Calculated properties

Sn diffusion along the coincidence interface of Cu(111) with Ta-terminated trigonal Ta2N(0001), lattices matched 13:9 by surface cells, in-plane rotation 13.9°, Ta2N lattice strained to fit by -1.2% and -1.2% by DFT (PBEsol) (remark: the same calculation in r2SCAN missed its lab check; an idealized interface) -> migration barrier of the pair of substitutional Sn and a vacancy on Cu sites (along [-101]) 1.36 eV, migration barrier of the pair of substitutional Sn and a vacancy on Cu sites (along [1-21]) 1.36 eV